First-principles data

At the PET-MAD-S 1.6 (machine-learned potential) level, a (001)-oriented W4AlSe8 surface (F-43m, #216) (10.1 Å thick layer) shows a surface energy of 0.46 J/m2.